First-principles data

crystal	space group	system	theory	remark	result
Ir1 Ti4 Zr1	C2/m	-	BEEF-vdW	-	DOS within ~0.4 eV of EF 1.198 states/eV per atom
Ag2 Ni7	P3̄1m	neutral Ni_Ag defect, 27-atom cell	PBEsol	-	DOS within ~0.4 eV of EF 1.489 states/eV per atom; degree of spin polarisation around EF -64.87 %; total spin magnetic moment of the cell 12.89 μ_B; largest local magnetic moment (spin contribution) 0.661 μ_B
Mo1 O11 Ta2 W1	R3m	two-dimensional crystal, 2 layers	rVV10	-	average electron effective mass 0.62 m₀
Hf1 Mg1 Ni1	P6̄2m	-	r²SCAN+rVV10	-	formation energy per atom -0.14 eV/atom
Ag2 Ir1 Y3	P3̄m1	-	PBEsol	without LO-TO splitting	highest phonon wavenumber at q = 0 (without LO–TO splitting) 173 cm^-1
trigonal BaSi₂	-	-	HSE06	-	DOS within ~0.4 eV of EF 0.232 states/eV per atom
Ir1 P1 Te1	Pmn2₁	-	TM	-	formation energy per atom -0.45 eV/atom
Ag2CuAl9	P-3	neutral Ag interstitial, 36-atom cell, from the pure elements	r2SCAN	-	E_form 0.94 eV
Cu1 Ir2 Nb1	I4/mmm	(100) face, 7.9 Å film	r2SCAN	-	E_vac − EF 4.60 eV
cotunnite-type MnF2	Pnma	(001) surface, 10.3 Å film	HSEsol	not the ground state; doubtful: it includes the strain energy of another functional's geometry	surface energy per unit area 0.26 J m⁻²
Au3 Bi1 Mg4	R3̄m	Pt_Au defect (8-fold site), 16.7% Pt	r²SCAN+SOC	-	DOS within ~0.4 eV of EF 0.295 states/eV per atom
Ir1 Si2 Ti2	C2/m	(010) face, 7.7 Å film	r²SCAN+SOC	-	DOS within ~0.2 eV of EF 0.787 states/eV per atom
Co1 Rh1	I4₁/amd	(001) face, 12.9 Å film	HSE06	doubtful: it includes the strain energy of another functional's geometry	surface energy per unit area 1.93 J m⁻²
ordered MoSSe₀.₅Te₀.₅	R3m	neutral Te_Se defect, 24-atom cell	HSE06	-	calculated widest band gap in the vicinity of the Fermi level 1.023 eV; calculated E_LUMO − E_HOMO 1.023 eV
Mg5 Sc3	I4/mmm	-	WC	-	calculated band gap Eg 0.00 eV
CuBSe2	Pna21	(010) surface, 11.0 Å film	N12-SX	-	conduction band minimum below the vacuum level 3.03 eV